First-principles data

r²SCAN gives CaMg$_2$MoN$_4$ (space group Pmn2$_1$) a refractive index n$_a$ (E ∥ a) of 2.233, a refractive index for light polarized along the b axis of 2.186 and a refractive index for light polarized along the c axis of 2.243.